{"compound": "AlAsInP (11-20) surface", "space_group": "R3m", "system": "4.1 Å film", "method": "DFT-HSE06", "electron affinity [eV]": 3.36}
{"compound": "ferroelectric LiTaO3", "space_group": "R3c", "system": "(11-20) surface, 10.3 Å film", "method": "DFT-PBEsol", "electron affinity [eV]": 3.42}
{"compound": "BiSbSeTe2", "system": "ultrathin sheet", "method": "DFT-HSE06", "remark": "doubtful", "electron affinity [eV]": 4.42}
{"compound": "PtS2", "space_group": "P-3m1", "system": "sheet, 4 layers", "method": "HSEsol", "electron affinity [eV]": 4.89}